First-principles data

According to r2SCAN+rVV10, a cluster of 6 Pd atoms on adsorbate-free tetragonal W2N(001) isostructural with β-Mo2N (prior to any reaction with the substrate) (remark: this method missed its lab check; the slab's magnetism may be an artefact; the surface is metastable, as it has a lower form; the flat form isn't level) has an energy of the heaped or upright form less the flat-lying form of 1.35 eV.
At the RPBE//rev-vdW-DF2 level, the dissociation step *CH3C → *CH3 + *C on the Si-terminated (111) facet of CoSi2 (remark: not checked against measurements; the surface itself rearranges) shows a reaction energy relative to isolated adsorbed species, without coadsorbate interactions of 0.73 eV.